Simulation summary

Task: estimate the ωB97M-V//ωB97X-D3(BJ) result for the gas-phase dissociation InMeBr2⁻ → InMeBr + Br⁻ (remark: not checked against measurements).
Answer: dissociation energy at 0 K 1.81 eV

Q: What does ωB97M-V//ωB97X-D3(BJ) give for the dissociation of Y(OH)₂⁺ into Y(OH)⁺ and OH in the gas phase (remark: not checked against measurements)?
A: The dissociation energy at 0 K is 5.46 eV.

Task: estimate the ωB97M-V//ωB97X-D3(BJ) result for the gas-phase dissociation ZnH(SMe)⁻ → Zn(SMe) + H⁻ (remark: not checked against measurements).
Answer: dissociation energy at 0 K 2.69 eV

Task: estimate the ωB97M-V//ωB97X-D3(BJ) result for the gas-phase dissociation BH2(NEtMe)⁺ → BH(NEtMe) + H⁺ (remark: not checked against measurements).
Answer: dissociation energy at 0 K 9.01 eV

Task: estimate the ωB97M-V//ωB97X-D3(BJ) result for the gas-phase dissociation SiF2(OSiMe3)⁺ (rearranged) → SiF2 + OSiMe3⁺ (rearranged) (remark: not checked against measurements).
Answer: dissociation energy at 0 K 3.65 eV

Task: estimate the ωB97M-V//ωB97X-D3(BJ) result for the gas-phase dissociation BMe2(NH3)⁺ → BMe2⁺ + NH3 (remark: not checked against measurements).
Answer: dissociation energy at 0 K 2.21 eV

Task: estimate the ωB97M-V//ωB97X-D3(BJ) result for F loss from ReF₃⁺ to give ReF₂⁺ in the gas phase (remark: not checked against measurements).
Answer: dissociation energy at 0 K 4.89 eV

Q: What does ωB97M-V//ωB97X-D3(BJ) give for the gas-phase unimolecular decomposition of the SnBrI₃ cation to SnI₃ + Br⁺ (remark: not checked against measurements)?
A: The dissociation energy at 0 K is 5.20 eV.

Task: estimate the ωB97M-V//ωB97X-D3(BJ) result for the gas-phase unimolecular decomposition of the ICN cation to CN + I⁺ (parent molecule: cyanogen iodide) (remark: not checked against measurements).
Answer: dissociation energy at 0 K 3.06 eV

Q: What does ωB97M-V//ωB97X-D3(BJ) give for the gas-phase dissociation WOCl4(OH2)⁺ → WOCl3(OH2) + Cl⁺ (remark: not checked against measurements)?
A: The dissociation energy at 0 K is 5.47 eV.

Task: estimate the ωB97M-V//ωB97X-D3(BJ) result for the gas-phase dissociation PdCp⁻ (rearranged) → Pd⁻ + Cp (remark: not checked against measurements).
Answer: dissociation energy at 0 K 2.73 eV

Q: What does ωB97M-V//ωB97X-D3(BJ) give for the gas-phase dissociation Mo(PF3)4⁺ → Mo(PF3)3 + PF3⁺ (remark: not checked against measurements)?
A: The dissociation energy at 0 K is 4.78 eV.

Task: estimate the ωB97M-V//ωB97X-D3(BJ) result for the gas-phase dissociation AlBr3(thf)⁺ → AlBr3 + THF⁺ (thf: tetrahydrofuran) (remark: not checked against measurements).
Answer: dissociation energy at 0 K 1.62 eV

Q: What does ωB97M-V//ωB97X-D3(BJ) give for Br loss from gas-phase GeOBr₂⁺ to give rearranged GeOBr⁺ (remark: not checked against measurements; unsure, as CCSD(T) disagrees)?
A: The dissociation energy at 0 K is 1.37 eV.

Task: estimate the ωB97M-V//ωB97X-D3(BJ) result for the gas-phase unimolecular decomposition of the AlH(NiPr₂) cation to Al(NiPr₂) + H⁺ (remark: not checked against measurements).
Answer: dissociation energy at 0 K 9.36 eV

Q: What does ωB97M-V//ωB97X-D3(BJ) give for the gas-phase dissociation Sn(iPr)(NMe2)3⁻ → Sn(NMe2)3⁻ + iPr (remark: not checked against measurements)?
A: The dissociation energy at 0 K is 0.12 eV.